Calculated properties

PBEsol on HSE06 geometries run on theta-aluminum(III) oxide, magnesium dopant on an aluminum site paired with a silicon dopant on an aluminum site, charge +1, spin 1/2, on the Al site with 4 O at a mean 1.77 Å and the Al site with 6 O at a mean 1.93 Å, about C1 symmetry, nucleus: Mg with 6 O at 1.98 to 2.12 Å, part of the defect, 2.12 Å from the atom with the most spin (remark: HSE06, which gave the structure, may spread the hole too far; the isotropic part lacks core polarization) finished: isotropic HFCC of magnesium-25 = 1.25 MHz, axial component b of the ²⁵Mg hyperfine tensor (A∥ = A_iso + 2b) = -0.12 MHz
LAK on r²SCAN geometries run on a-In-Zn-O (cation ratio In:Zn = 1:1), Zn atom (bonded to 4 O; 3.20 Å from the defect) at an O vacancy (charge 0; the missing O was bonded to 3 In; nearest metals In at 2.0 Å, In at 2.3 Å, In at 2.6 Å, Zn at 3.2 Å and Zn at 3.3 Å) (remark: such values missed their lab check; a learned potential made the glass; it may ionize in a larger cell) finished: C_Q(⁶⁷Zn) = 22.5 MHz